First-principles data

We ran PBEsol on In substituting for Zr in Zr2Si (space group I4/mcm) (1 in 16) and found that its density of states within about 0.4 eV of the Fermi energy is 0.625 states/eV per atom.
We ran PBEsol on neutral Sc on the Nb site (ScNb) in Ba3ScNb2O9 (space group No. 164) (45-site supercell) (remark: doubtful: the average over energy may be far from the value at the Fermi level itself, and can even change the other way) and found that its density of states within about 0.4 eV of the Fermi energy is 0.143 states/eV per atom.